DFT results

SrAuCuSi2 (space group I-4m2), -0.8% strain applied along the [001] axis | DFT-PBEsol (remark: without LO-TO splitting) | highest zone-center phonon 383 cm-1
Rh3Sn (space group I4/mmm), (100) biaxial strain, ε = -3% | DFT-HSE06 (remark: without LO-TO splitting) | highest zone-center phonon 253 cm-1
Li2ThSnSe4 (space group P2/m), -3% biaxial strain in the (001) plane | DFT-PBEsol (remark: without LO-TO splitting) | highest zone-center phonon 259 cm-1
KGaGe (space group P63/mmc) | DFT-PBEsol (remark: without LO-TO splitting) | highest zone-center phonon 271 cm-1
CaCdOSe (space group P63mc) | MACE-MPA-0+D3(BJ) (machine-learned potential) (remark: without LO-TO splitting) | highest zone-center phonon 532 cm-1
CuCNSe (space group P63mc), lattice parameters set to CuCNS values | DFT-r2SCAN (remark: without LO-TO splitting) | highest zone-center phonon 2255 cm-1
stannite Cu2ZnSiTe4 | DFT-r2SCAN (remark: without LO-TO splitting) | highest zone-center phonon 347 cm-1
CsCl-type PdCu, under 8 GPa pressure | DFT (LDA) (remark: without LO-TO splitting) | highest zone-center phonon 248 cm-1
MgPbCdCuTe4 (space group P2/m) | DFT-HSE06 (remark: without LO-TO splitting) | highest zone-center phonon 300 cm-1
BaCaMg2 (space group P4/mmm) | DFT-HSE06 (remark: without LO-TO splitting) | highest zone-center phonon 177 cm-1
CaMgTe2 (space group R-3m) | DFT-r2SCAN (remark: without LO-TO splitting) | highest zone-center phonon 247 cm-1
GaSbNP (space group P3m1) | DFT-HSE06 (remark: without LO-TO splitting) | highest zone-center phonon 596 cm-1
Nb4InC2Se (space group P-6m2) | DFT-PBEsol (remark: without LO-TO splitting) | highest zone-center phonon 649 cm-1
La3Ga2 (space group I4/mmm), under biaxial strain of +3% in the (001) plane, other dimensions fixed | DFT-r2SCAN (remark: without LO-TO splitting) | highest zone-center phonon 113 cm-1
Mg4Hg2Se2TeS3 (space group C2) | SevenNet-0 (machine-learned potential) (remark: without LO-TO splitting) | highest zone-center phonon 299 cm-1
K3F2Br (space group Immm), +4.5% strain applied along the [100] axis | DFT-PBEsol (remark: without LO-TO splitting) | highest zone-center phonon 223 cm-1